## CuRuSrO5 (C2/c, no. 15), neutral point defect v_Sr, 32-site supercell
r²SCAN results
mean outward shift of the defect site's first shell of neighbours: 0.072 Å
largest shift of a host atom: 0.257 Å

## Ca5Bi3O (Fmmm), W substituting for Bi (9-fold site), 1 in 12
r²SCAN results
density of states within about 0.4 eV of the Fermi level: 0.355 states/eV per atom